Computed values

orthorhombic Ga$_3$NPAs(010) slab (space group Imm2), 3.7 Å thin film by HSE → calculated smallest direct gap 1.414 eV
Ir7Rh3 (space group C2/m) by HSE03 → density of states within about 0.2 eV of the Fermi energy 0.843 states/eV per atom